First-principles data

crystal & symmetry & expt. & theory & result \\
\hline
LaScB4C4 & P4/m & - & DFT (PBE) & average DOS within approximately ±0.2 eV of the Fermi level 0.201 states/eV per atom \\
IrSb$_3$ & Im-3 & bulk modulus 105 GPa (skutterudite, powder, 298 K, Birch fit below 10 GPa, B0' fixed at 6, high-pressure XRD) & r2SCAN meta-GGA & bulk modulus B$_0$ 108 GPa \\